Task: estimate the r²SCAN result for the (001) monoclinic KAgSiO₃ surface [C2/c, no. 15] (5.0 Å film).
Answer: VBM depth below vacuum 4.5 eV